Calculated properties

Pd incorporated on the Si sublattice (Pd_Si) in 4H-silicon carbide in No. 186 (ground-state configuration in each charge state) was studied in DD-r²SCAN (remark: not checked against measurements), where its P_min (q = -1, EF at VBM), lowest principal value of the elastic dipole tensor Pij (P > 0 for expansion) equals 9.5 eV, its P2 (principal elastic dipole components ordered P1 ≤ P2 ≤ P3, positive = expansive), q = -1, EF = E_VBM equals 9.5 eV and its P1 in the -1 charge state for EF = Ev (elastic dipole principal values ordered P1 ≥ P2 ≥ P3, positive for dilatation of the crystal) equals 14.2 eV.
Within HSE06, interstitial Cu in monoclinic HfO2 in P21/c (in the lowest form on its migration path) (remark: a rival form or path lies close; the supercell may bias an open shell's anisotropy; not checked against measurements) is found to have a P_min (q = +2, EF at VBM), lowest principal value of the elastic dipole tensor Pij (P > 0 for expansion) of 2.1 eV, a P2 (principal elastic dipole components ordered P1 ≤ P2 ≤ P3, positive = expansive), q = +2, EF = E_VBM of 9.9 eV and a P1 in the +2 charge state for EF = Ev (elastic dipole principal values ordered P1 ≥ P2 ≥ P3, positive for dilatation of the crystal) of 14.6 eV.
An interstitial O atom paired with an interstitial F atom (O_i–F_i) in diamond-cubic germanium (ground-state configuration in each charge state) was studied in DD-r²SCAN, where its P_min (q = +1, EF at VBM), lowest principal value of the elastic dipole tensor Pij (P > 0 for expansion) equals 7.6 eV, its P2 (principal elastic dipole components ordered P1 ≤ P2 ≤ P3, positive = expansive), q = +1, EF = E_VBM equals 12.2 eV and its P1 in the +1 charge state for EF = Ev (elastic dipole principal values ordered P1 ≥ P2 ≥ P3, positive for dilatation of the crystal) equals 15.4 eV.
An interstitial Co atom (Co_i) in alpha-alumina (ground-state configuration in each charge state) was studied in r²SCAN (remark: the supercell may bias an open shell's anisotropy; not checked against measurements), where its P_min (q = +1, EF at VBM), lowest principal value of the elastic dipole tensor Pij (P > 0 for expansion) equals 11.3 eV, its P2 (principal elastic dipole components ordered P1 ≤ P2 ≤ P3, positive = expansive), q = +1, EF = E_VBM equals 11.3 eV and its P1 in the +1 charge state for EF = Ev (elastic dipole principal values ordered P1 ≥ P2 ≥ P3, positive for dilatation of the crystal) equals 26.5 eV.